With r2SCAN+rVV10, we obtain for tetragonal AgCd2AlTe4 in I-42m an electron density of states mass of 0.12 m_e, an effective density of conduction states at 300 K of 1.1e+18 per cm³, a distance to the next conduction band of 1.08 eV, a hole mass of 0.70 m_e, a hole density of states mass of 1.0 m_e and an effective density of valence states at 300 K of 2.5e+19 per cm³.

With r2SCAN+rVV10, we obtain for monoclinic Ag2Bi2NpS6 in C2/m a nearest neighbours (Np–S) of 2.69 Å, a nearest neighbours (Ag–S) of 2.70 Å and a nearest neighbours (Bi–S) of 2.77 Å.

Calculations on tetragonal CeMnAsO in P4/nmm with r2SCAN yield a field gradient Vzz (Mn) of 1.90 ×10²¹ V/m², a field gradient's asymmetry (Mn) of 0.34, a quadrupole coupling size (Mn) of 15.1 MHz, a highest NQR line (Mn) of 4.44 MHz, a field gradient Vzz (As) of -2.90 ×10²¹ V/m² and a field gradient's asymmetry (As) of 0.14.

Calculations on Na2CaZnAs2 in Pmc21 with r2SCAN yield an electron mass (along a) of 0.098 m_e, an electron mass (along c) of 0.11 m_e and an electron mass (along b) of 0.14 m_e.